Computed values

Crystal  Symmetry  Case  Theory  Result
In1 Lu1  Pm-3m  -  r2SCAN+rVV10  incompressibility 67 GPa
Al1 Hf1 Na4 O12 P1 Si2  Cc  -  PBE0  computed band-gap energy 6.79 eV
Al3 Ge3 La1  R-3  -  r²SCAN  incompressibility 64 GPa
C2 N2  Pbca  -  HSE06  computed minimum vertical gap between the valence and conduction bands 6.23 eV
Gd2 O4 Ra1  Pnma  -  HSE06  computed minimum vertical gap between the valence and conduction bands 4.78 eV
cubic double perovskite Ba₂CaMoO₆(100)  -  -  r2SCAN+rVV10  surface formation energy 1.18 J m⁻²
Bi1 Br4 Li1  C2/m  -  G0W0 from r2SCAN (with r2SCAN's spin-orbit coupling added)  computed minimum direct band gap (G0W0+SOC) 3.47 eV; computed difference between the direct and fundamental band gaps (G0W0+SOC) 0.14 eV
beta-K2SO4-type Ba₂SiO₄  -  -  HSE06  computed minimum vertical gap between the valence and conduction bands 6.42 eV; computed band gap with SOC 6.42 eV
O32 Se1 Si7 Zr8  I-4  NSP calculation  PBE0  computed band-gap energy 3.76 eV
As1 Sc1 Se1  Pnma  -  DD-RSH-CAM with spin-orbit coupling  computed DD-RSH-CAM minimum direct gap minus fundamental gap 0.63 eV
Bi1 Sc2 Se1(10-10)  P6₃/mmc  -  r²SCAN  surface formation energy 0.73 J m⁻²
pseudowollastonite-type SrGeO₃  C2/c  interstitial P (Pᵢ)  r2SCAN, against HSE06's band edges  donor depth below Ec 1.75 eV; acceptor ionization energy ΔEA from the valence band edge 3.97 eV; ionization energy of the deepest defect level, measured from the nearer band edge 2.20 eV